oxygen vacancy (V_O) in the vicinity of the Al2O3/In0.5Ga0.5As(110) interface, 0.8 Å into the amorphous Al2O3 from interface 2, the lower (110) face of In0.5Ga0.5As against Al2O3, at a site bonded to 2 Al + 1 Ga by DFT (r2SCAN) (remark: one site in one model; shallow levels aren't counted; includes a wider rearrangement of the stack) → defect charge q stable over the whole In0.5Ga0.5As bandgap 0.00 e